DFT results

Task: estimate the DD-PBE0 on HSE06 geometries result for substitutional platinum in diamond-cubic germanium (at the measured lattice, charge +1, spin 1/2, about C3v symmetry, nucleus: Ge with 4 Ge at 2.45 Å, 6.14 Å from the atom with the most spin, mean of 3 alike) (remark: sensitive to the k-mesh; rough, as it's sensitive to the k-mesh; the isotropic part lacks core polarization).
Answer: isotropic ⁷³Ge hyperfine constant -16.4 MHz and ⁷³Ge dipolar hyperfine constant T (A∥ = a<sub>iso</sub> + 2T) -1.19 MHz

Q: What does HSE06 give for a pair made of a silicon dopant on a germanium site and a vacant germanium site in rutile germanium oxide (charge -3, spin 1/2, about C1 symmetry, nucleus: Ge with 6 O at 1.88 to 1.93 Å, 3.16 Å from the atom with the most spin) (remark: the isotropic part lacks core polarization)?
A: The isotropic ⁷³Ge hyperfine constant is 2.06 MHz and the ⁷³Ge dipolar hyperfine constant T (A∥ = a<sub>iso</sub> + 2T) is -0.10 MHz.